First-principles data

Task: estimate the r2SCAN+rVV10 result for the etch step (*Si)2(*SiF)SiF + Cl(g) → (*Si)2SiClF + *SiF• (Cl• breaking the Si-Si dimer bond) on Si(100)-(2×1) surface with every surface dimer terminated by one F per atom (A = 1.18 nm² per surface cell) (remark: without the halogen atom's spin-orbit coupling).
Answer: zero-point contribution to the reaction energy, referenced to the separated reactants and taken to the product 0.03 eV

Task: estimate the r2SCAN+rVV10 result for the band of the O-H stretch of hydrogen-bonded OH bonded to Al and In (one mode per cell) at the reacting site before the step O-AlCl2* + H2O → O-AlCl(OH)* + HCl (earlier: AlCl3 monomer binds at O-H and loses Cl as HCl) on amorphous InGaZnO4 surface model (OH coverage = 6.9 nm⁻²) (A_cell = 1.2 nm²) (remark: not checked against measurements; one small patch, and a learned potential made the glass).
Answer: infrared intensity per cell for polarization perpendicular to the surface 210 km/mol

Task: estimate the r2SCAN+rVV10//rev-vdW-DF2 result for the reaction IrCp(CO)2* → Ir(CO)2* + (Cp)* on Ir(111) precovered with 3.7 NH per nm² (lateral cell area: 1.61 nm²) (remark: the same calculation in rev-vdW-DF2 missed its lab check on clean surfaces' barriers; an adsorbate's ring lies on the surface, and has nearly left its metal; the layer has a lower arrangement that the search missed; the search may have missed a lower arrangement of the layer).
Answer: activation barrier relative to the adsorbed reactant 0.49 eV

Task: estimate the LC-ωPBE-D3(BJ)/SMD//B3LYP-D4 result for the reaction of HCl with Cd(OH)(H2O)2–TeH (model compound for CdTe) that cleaves the Cd–Te linkage in aqueous solution (route starting with metal binding of the new group, in 1 M pre-associated etchant with 3 extra explicit solvent waters) (remark: this method missed its lab check; the change with temperature is unreliable; the metal has fewer neighbors than in many solids, so may react far more easily than its film; the metal may hold too few waters; ωB97M-V's barriers on metals are below measured ones).
Answer: log10(k_Eyring/s⁻¹) per bond at 80 °C with 1 mol/L pre-associated etchant 4.5

Q: What does LC-ωPBE-D3(BJ)/SMD//B3LYP-D4 give for the aqueous oxidation of the Si-H bond of Si(OH)-H on an edge of a ten-atom cage cut from silicon and capped with H, as on a (100) face (a cluster model of silicon) by H2O2 with NH3 (3 further explicit waters, etchant at 1 mol/L, its parts already together, multistep oxidation) (remark: this method missed its lab check; the change with temperature is unreliable)?
A: The log10(k_Eyring/s⁻¹) per bond at 80 °C with 1 mol/L pre-associated etchant is -4.5.

Task: estimate the r2SCAN molecular dynamics result for the recoil ejection of F from the surface of AlN(0001) with an F to top-Al ratio of 3:4 (single recoil event of 8.022 eV, outermost F knocked outward at 0° to the surface normal, 1 F-Al bond to the substrate, 1.00 nm² supercell at 0 K) (remark: the fragment may still share charge with the slab where its flight was stopped).
Answer: max. F restoring force 3.80 eV/Å, upward shift of the fluorine atom where the force is largest 0.54 Å, ejection angle from the surface normal as the F clears the surface 1 degrees, E_kin,∥(F) on clearing the surface 0.00 eV, substrate kinetic energy as the fluorine atom escapes from the surface 0.18 eV and maximum atomic displacement in the slab as the F atom clears the surface 0.24 Å

Q: What does HSE06 on r2SCAN geometries give for F-doped cubic SrTiO3 (Pm-3m) with 2.08% of the O sites substituted (1.0×10²¹ cm⁻³) (neutral dopants on a regular lattice, r2SCAN cell of the dopant-free crystal, SOC off) (remark: this method missed its lab check; forms that distort the whole host were lower)?
A: The calculated energy gap change of the dopant-free host with an equal number of excess electrons in a homogeneous neutralizing background is 0.056 eV, the Drude effective mass of the pure host with as many conduction electrons on a homogeneous positive background is 0.682 m_0 and the unscreened plasma frequency of the undoped host with the same number of electrons in a jellium background is 1.46 eV.

Q: What does RPBE//r2SCAN+rVV10 give for the etch step (*O)2SiF2 + Cl2(g) → (*O)SiClF2 + *OCl (Cl2 breaking the Si-O back bond; once the site has reacted with 1 HF) on amorphous SiO2 with 1.4 × 10¹⁴ free OH groups/cm² (at the silicon atom that originally has 1.58 and 1.58 Å Si-F bonds and 1.59 and 1.61 Å Si-O bonds, losing the 1.61 Å bond, 1.45 nm² per cell) (remark: r2SCAN+rVV10 missed its lab check on barriers; a lower path may exist; one patch of a glass that a learned potential made; one site of one small amorphous model; other bonds change too; the surface is metastable, as it has a lower form)?
A: The activation energy from the adsorbed state is 2.72 eV, the transition-state energy relative to the separated reactants is 2.92 eV, the reverse activation barrier is 1.92 eV and the overall activation energy (maximum energy increase from any state to any subsequent state) is 2.92 eV.

Task: estimate the RPBE result for titanium aluminide (space group P4/mmm) (L1₀, compressive loading along [100], remaining stress components relaxed to zero).
Answer: true stress in compression at 0.8% strain 0.87 GPa, true stress in compression at 2% strain 1.98 GPa, true stress in compression at 4% strain 3.58 GPa, true stress in compression at 6% strain 5.28 GPa, true stress in compression at 8% strain 6.97 GPa and true stress in compression at 10% strain 8.34 GPa

Q: What does r2SCAN ΔSCF on r2SCAN+rVV10 geometries give for a surface Ga atom (bonded to 5 O, and to O of the adsorbate; 1.7 Å below the adsorbate-free surface's top heavy atom) beside reacted HCOOH (split into CHO2 (on Ga) and H (on O)) on hydroxyl-terminated beta-Ga2O3 (010) surface carrying 5.8 OH/nm² at terminal sites and 5.8 OH/nm² at bridging sites (adsorbed at an areal density of 0.73/nm²) (remark: its lab check passed, but had no case like this; its calibration, in a metal, may not carry over; other products may be lower)?
A: The EB(Ga 2p3/2) (adsorbate-free surface E_vac = 0, calibrated to one experimental line) is 1122.47 eV.

Task: estimate the RPBE result for In migration by the vacancy mechanism in Ta (space group Im-3m) (path: the lowest for long-range travel, on Ta's site, paired with a vacancy of Ta) (remark: a rival form or path lies close; the same calculation in PBEsol missed its lab check).
Answer: lowest eigenvalue of the saddle-point elastic dipole tensor relative to the orientation-averaged ground state (positive for lattice expansion) -3.4 eV, middle eigenvalue of ΔP = P_saddle − ⟨P_ground state⟩, with ⟨ ⟩ the average over orientations (positive for lattice expansion) 2.3 eV and largest eigenvalue of ΔPij = Pij(saddle) − ⟨Pij(ground state)⟩ averaged over orientations (positive for lattice expansion) 2.4 eV

Task: estimate the DD-r2SCAN result for Ti incorporated on the Hf sublattice adjacent to the Li interstitial in monoclinic hafnium oxide (lowest-energy structure taken separately for each charge) (remark: the supercell may bias an open shell's anisotropy; not checked against measurements).
Answer: ∂E^f/∂ε_biax, (001) plane, tensile ε > 0, q = -1, EF = VBM -82 meV/% and rate of change of formation energy with axial tensile strain, stress applied along [100] only, charge -1, electron chemical potential at the valence band maximum -92 meV/%

Task: estimate the r2SCAN ΔSCF on r2SCAN+rVV10 geometries result for an N atom (in C2H6N; bonded to 2 C, and to Zr of the surface; N-C 1.43 to 1.45 Å, N-surface Zr 2.13 Å) of the adsorbed product of the step Hf(NMe2)3* → Hf(NMe2)2* + NMe2* (earlier: Hf(NMe2)4 dissociates at its bond to NMe2) on bare m-ZrO2(-111) surface (adsorbed at an areal density of 0.75/nm²) (remark: not checked against measurements; the product may have lower forms).
Answer: N 1s binding energy minus that of N bonded to 2 C and one Hf in Hf(NMe2)4 gas -0.32 eV, initial-state contribution to the N 1s core-level shift relative to N bonded to 2 C and Hf in gas-phase Hf(NMe2)4 0.92 eV and N 1s binding-energy shift due to final-state effects, relative to nitrogen bonded to 2 C and Hf in gaseous tetrakis(dimethylamido)hafnium -1.24 eV

Task: estimate the ωB97M-V//ωB97X-D3(BJ) result for the gas-phase dissociation MoO2H(iPr-amd)⁺ (rearranged) → Mo(O)H(iPr-amd) + O⁺ (iPr-amd: N,N'-diisopropylacetamidinato) (remark: not checked against measurements; a ground state's spin is unsure).
Answer: dissociation energy at 0 K 13.71 eV

Q: What does LAK on r2SCAN geometries give for an O atom (bonded to 2 In and 2 Zn; to 2 In and 1 Zn without the defect; 3.19 Å from the defect) at an O vacancy (charge +2; the missing O was bonded to 2 In and 2 Zn; nearest metals Zn at 2.2 Å, In at 2.5 Å, In at 2.6 Å, Zn at 2.7 Å and Zn at 3.1 Å) in amorphous oxide of In and Zn in the atomic ratio 1:2 (remark: such values missed their lab check; a learned potential made the glass; the sign means little, as η is near 1)?
A: The ¹⁷O quadrupolar coupling constant C_Q is 2.60 MHz.

Task: estimate the DFT-r2SCAN result for an O atom (bonded to 2 In and 1 Ga at 1.82 to 2.18 Å) in amorphous oxide with a metal composition of In:Ga:Zn = 1:2:1 (pristine structure from quench run 6) (remark: such values missed their lab check; a learned potential made the glass).
Answer: ¹⁷O quadrupolar coupling constant C_Q 5.26 MHz and η (EFG) 0.38